DFT results

crystal & symmetry & theory & remark & formation energy from the elements [eV/atom] \\
\hline
Ba2SrSn3O9 & P4/mmm & PBE & - & -2.2 \\
TaSnS$_{4}$ & #164 & optB88-vdW & - & -0.7 \\
Hf$_{3}$Nb$_{4}$ & #42 & PET-OMat-S (machine-learned potential) & - & 0.1 \\
InAlO3 & Pm-3m & MACE-MPA-0 (machine-learned potential) & - & -2.0 \\
Cs$_{3}$NbAl$_{2}$B$_{3}$ & #189 & PBEsol & doubtful: it includes the strain energy of another functional's geometry & 0.8 \\
Sr3CdMn4O8 & Pmmm & PBE+U & - & -2.1 \\
CoPdSi2 & P21 & PBEsol & - & -0.5 \\
WTiO$_{4}$ & #30 & PBEsol & - & -2.5 \\
MgCoPCl & #119 & MACE-MPA-0 (machine-learned potential) & not the ground state & -0.4 \\
ZrSi$_{7}$C$_{8}$ & #156 & PET-MAD-S 1.6 (machine-learned potential) & - & -0.2 \\
NbMoN$_{2}$ & #156 & PBEsol & doubtful: it includes the strain energy of another functional's geometry & -0.9 \\
ordered Cd$_{0.75}$Zn$_{0.25}$Se & #156 & PBEsol & - & -0.6 \\